Computed values

BaSrZnN2 (space group I4mm); PBEsol; elastic constant C13 44.20 GPa; elastic constant C33 145.7 GPa; elastic constant C44 17.65 GPa; polycrystalline Poisson's ratio ν (Hill average) 0.304; longitudinal wave speed cL in a polycrystal 4.435 km s⁻¹; polycrystalline shear wave velocity 2.352 km s⁻¹
rock-salt YN; SG4 (remark: without LO-TO splitting); top zone-centre optical mode 195 1/cm
GaZnHf₂ (space group P4/mmm, tetragonal); HSE06; mean density of states in a window of roughly ±0.2 eV centred on EF 0.659 states/eV per atom; mean carrier speed at the Fermi energy 3.724 10⁵ m/s
Sc₃AlO₆ (space group R3, rhombohedral); HSE06; calculated lowest direct bandgap 6.388 eV; orientationally averaged effective hole mass (harmonic average) 1.251 m₀
Ti6AlGaC2 (space group Fm-3m); PBEsol; V/N 14 Å3/atom
VTaN₂ (space group Cmc2₁, orthorhombic); r2SCAN; E_form -1.3 eV/atom
Cs₂O₈IBr (space group I4̄m2, tetragonal), (001) biaxial strain, ε = +0.5%; r2SCAN; ε⊥ (normal to the (001) plane) -0.322 %
NaAu3ZrSe4 (space group P-43m); WC; Voigt–Reuss–Hill shear modulus 9.83 GPa; VRH Young's modulus 27.41 GPa; elastic constant C11 64.59 GPa; elastic constant C12 32.55 GPa; elastic constant C44 7.01 GPa; polycrystalline Poisson's ratio ν (Hill average) 0.394
Sn₂Au₂La (space group I4/mmm, tetragonal); r2SCAN (remark: without LO-TO splitting); top zone-centre optical mode 194 1/cm
Zn₂HgCdTe₂Se₂ (space group Cm, monoclinic); Stillinger-Weber (force field); Voigt–Reuss–Hill shear modulus 23.12 GPa; VRH Young's modulus 60.75 GPa; highest phonon frequency at q = 0 for the cell used in the calculation 298.2 1/cm; alloy formation enthalpy from the Cm parent compounds CdHgZn₂Te₄ and CdHgZn₂Se₄ 9.949 meV per atom; polycrystalline Poisson's ratio ν (Hill average) 0.314; longitudinal wave speed cL in a polycrystal 3.668 km s⁻¹
La₃P₂Se (space group C2/m, monoclinic); SevenNet-0 (machine-learned potential); highest phonon frequency at q = 0 for the cell used in the calculation 267.2 1/cm
Y₂CN₂O₂ (space group P3̄m1, trigonal), (0001) biaxial strain, ε = +1.5%; HSE06; calculated energy gap 5.0 eV